Simulation summary

At the DFT (r2SCAN) level, hexagonal BaAg6In4 (P-6) shows a density of states at the Fermi energy of 0.46 per eV per atom.
According to DFT (r2SCAN), VWCr (Cmcm) has a density of states at the Fermi energy of 0.44 per eV per atom.
At the DFT (r2SCAN) level, tetragonal Sr2NiPt3Al4 (P-4m2) shows a density of states at the Fermi energy of 0.49 per eV per atom.
According to DFT (r2SCAN), TiCo2Al3 (P4/mmm) has a density of states at the Fermi energy of 0.45 per eV per atom.
According to DFT (r2SCAN), monoclinic Y4FeZn (C2/c) has a density of states at the Fermi energy of 0.67 per eV per atom.
At the DFT (r2SCAN) level, monoclinic Ti6Ni5Pd (C2/m) shows a density of states at the Fermi energy of 0.71 per eV per atom.
According to DFT (r2SCAN), orthorhombic FeNi2 (Pnma) has a density of states at the Fermi energy of 0.55 per eV per atom.
According to DFT (r2SCAN), hexagonal MgNi3Ge2 (P6_3/mmc) has a density of states at the Fermi energy of 0.44 per eV per atom.
According to DFT (r2SCAN), La2AgIn3 (P3m1) has a density of states at the Fermi energy of 0.12 per eV per atom.
According to DFT (r2SCAN), tetragonal Nb2Pd9Au (P4/mmm) has a density of states at the Fermi energy of 0.26 per eV per atom.
At the DFT (r2SCAN) level, orthorhombic RhBi (Pnma) shows a density of states at the Fermi energy of 0.45 per eV per atom.
At the DFT (r2SCAN) level, tetragonal Y5MgRh4 (P4/mmm) shows a density of states at the Fermi energy of 0.55 per eV per atom.
At the DFT (r2SCAN) level, monoclinic La3Pd4Ga7 (C2/m) shows a density of states at the Fermi energy of 0.45 per eV per atom.
According to DFT (r2SCAN), orthorhombic Ca16Mg3Sn13 (Amm2) has a density of states at the Fermi energy of 0.33 per eV per atom.
At the DFT (r2SCAN) level, orthorhombic Pd14SbAs (Amm2) shows a density of states at the Fermi energy of 0.82 per eV per atom.
At the DFT (r2SCAN) level, orthorhombic BaCaPdSi3 (Fmmm) shows a density of states at the Fermi energy of 0.45 per eV per atom.
According to DFT (r2SCAN), orthorhombic Sr2Pt5Si4 (Fmmm) has a density of states at the Fermi energy of 0.44 per eV per atom.
At the DFT (r2SCAN) level, monoclinic Sc4MgZr (C2/m) shows a density of states at the Fermi energy of 1.04 per eV per atom.
According to DFT (r2SCAN), trigonal Hf2S (P-3m1) has a density of states at the Fermi energy of 0.24 per eV per atom.
According to DFT (r2SCAN), Y-123 (Ba2YCu3O7) has a density of states at the Fermi energy of 0.19 per eV per atom.
According to DFT (r2SCAN), tetragonal Sc4Mg5Ag (P4/mmm) has a density of states at the Fermi energy of 0.79 per eV per atom.
At the DFT (r2SCAN) level, rhombohedral SrLa2Zn2Ga2 (R-3m) shows a density of states at the Fermi energy of 0.20 per eV per atom.
At the DFT (r2SCAN) level, orthorhombic Mg2CuAu3 (Cmmm) shows a density of states at the Fermi energy of 0.27 per eV per atom.
At the r2SCAN+rVV10 level, monoclinic Tl2Ga2Te3 (C2/m) shows a density of states at the Fermi energy of 0.014 per eV per atom.